Computed values

interstitial H at the coincidence interface of C54 TiSi2(001) with Si-terminated 3C-SiC(111) (solute density one per 0.59 nm², 3:7 coincidence cell, 10.7° rotation, SiC strained by 1.6% and 1%, cell setting with a shortest and c longest) was studied in r²SCAN (remark: not checked against measurements; an idealized interface, with no sites tried inside the SiC), where its energy to move a solute from an interstitial site in bulk TiSi₂ to the TiSi₂ fracture surface (negative if bound) equals -0.90 eV.
interstitial H at the coherent interface of C54 TiSi2(001) with O-terminated α-quartz SiO2(0001) (solute density one per 0.59 nm², 1:1 coincidence cell, 0.1° rotation, SiO₂ strained by -2.9% and -3.4%, cell setting with a shortest and c longest) was studied in r²SCAN (remark: not checked against measurements; an idealized interface, with no sites tried inside the SiO2; the fracture surfaces are metastable; the host has moments that may be an artifact; the conductor would break within itself first; the bare oxygen-rich face may have a lower form), where its energy to move a solute from an interstitial site in bulk TiSi₂ to the TiSi₂ fracture surface (negative if bound) equals -1.60 eV.